Compound & Space group & Theory & Result & measured \\
\hline
PdPt2P6 & Pbca & r2SCAN+rVV10 & compression modulus 183 GPa & - \\
La2Gd2Cu2TiO10 & P21/c & r2SCAN+U & maximum local magnetic moment 6.84 Bohr magnetons; saturation magnetic polarisation Js 0.00 T; energetic preference for ferromagnetism over the lowest-lying alternative ordering -78 meV per magnetic atom & - \\
Pt2SbTe2 & P63/mmc & r2SCAN+D4 & atomic volume 23.3 Å³/atom & - \\
Ag4Mn3O8 & R-3m & r2SCAN+U & compression modulus 140 GPa & - \\
Ba3Sc4O9 & R-3 & DD-RSH-CAM with spin-orbit coupling & computed band-gap energy 6.25 eV & - \\
(100)-oriented SnSb2 surface & Cmmm & r2SCAN+rVV10 & E_surf 0.53 J/m2 & - \\
HfZr3O8 & P-43m & r²SCAN & computed band-gap energy 4.62 eV & - \\
Na2LaAg(BO3)2 & P21/c & HSE & atomic volume 13.6 Å³/atom & - \\
(12-1)-oriented YSbO4 surface & C2/c & r²SCAN & E_surf 1.02 J/m2 & - \\
AgPd2Al5O10H2 & R-3m & r²SCAN & compression modulus 200 GPa & - \\
sillimanite (Al2SiO5) & - & r2SCAN, Reuss's bound at 300 K & Reuss bulk modulus KR at 300 K (r2SCAN) 164.1 GPa & bulk modulus = 171 GPa (sillimanite, with K' = 4) \\
cubic zirconium oxide sulfide & - & r2SCAN+rVV10 & mass density 4.98 g cm⁻³; energy above the convex hull of competing phases -46 meV per atom; atomization energy per atom 6.81 eV per atom & density = 4.87 g/cm³ (cubic) \\